First-principles data

With DFT-PBEsol, we obtain for adsorbed atomic Cl on the (111) surface of Co (space group Fm-3m) (unreconstructed, with the B step (close-packed, with a triangular microfacet), on the vicinal (332) surface with terraces 11.3 Å wide, one Cl per 7.3 Å of step, with Cl at the step, bonded to 2 Co of the step's edge) a magnetic moment on the Cl atom of 0.1 μ_B.